Simulation summary

| Formula | Symmetry | Case | Functional | Remark | Isotropic part of the zinc-67 hyperfine coupling [MHz] | ⁶⁷Zn dipolar hyperfine coupling T (A∥ = a_iso + 2T) [MHz] |
|---|---|---|---|---|---|---|
| indium gallium zinc oxide (InGaZnO₄) | P2/m | complex formed by tungsten substituting for indium and a zinc-on-gallium antisite defect, Ga and Zn ordered in rows, charge 0, spin 1, on the In site with 6 O at a mean 2.19 Å, about Cs symmetry, nucleus: Zn with 4 O at 1.97 to 2.07 Å, part of the defect, 3.62 Å from the atom with the most spin | PBEsol on HSE06 geometries | sensitive to the k-mesh; the isotropic part lacks core polarization | 0.56 | 0.12 |
| zinc monoxide (ZnO) | - | complex formed by copper substituting for zinc and a missing oxygen atom, charge 0, spin 1/2, about Cs symmetry, nucleus: Zn with 3 O at 2.00 to 2.01 Å, 2.99 Å from the atom with the most spin | DFT-HSE06 | this charge is never the stable one; the isotropic part lacks core polarization | -2.89 | 0.26 |
| β-Ga2O3 | C2/m | Li on Ga's site next to Zn on Ga's site, charge 0, spin 1/2, on the Ga site with 4 O at a mean 1.84 Å and the Ga site with 4 O at a mean 1.84 Å, about C1 symmetry, nucleus: Zn with 4 O at 1.87 to 2.13 Å, part of the defect, 3.2 Å from the atom with the most spin | r2SCAN on HSE06 geometries | the isotropic part lacks core polarization | -9.96 | -0.87 |
| elemental silicon (Si) | - | complex formed by substitutional tellurium and substitutional zinc, charge +1, spin 1/2, about Cs symmetry, nucleus: Zn with 3 Si at 2.32 to 2.39 Å and 1 Te at 2.69 Å, part of the defect, 2.39 Å from the atom with the most spin | DD-PBE0 on HSE06 geometries | probably depends on the cell's size; the isotropic part lacks core polarization | -13.3 | 8.08 |